Simulation summary

formula	system	method	Ge-Cl distance (breaking bond) [Å]	Ge-Cl Mayer bond order (breaking bond)	H-I distance (breaking bond) [Å]	H-I Mayer bond order (breaking bond)	Ge-I distance (forming bond) [Å]	Ge-I Mayer bond order (forming bond)
gas-phase TS for protolytic formation of GeI4 from GeClI3 and HI with release of HCl	singlet PES	ωB97X-D3(BJ)	2.42	0.58	1.98	0.37	2.86	0.63